Simulation summary

We ran RPBE-D3//r2SCAN+rVV10 on CHF₃(ads) on a-SiO₂, OH site density 4.1 /nm² (coverage 0.69 per nm², intact) (remark: the same calculation in r2SCAN+rVV10 missed its lab check; one small patch, and a learned potential made the glass; the surface is metastable, as it has a lower form) and found that its binding energy to the surface (negative if bound) is -0.30 eV.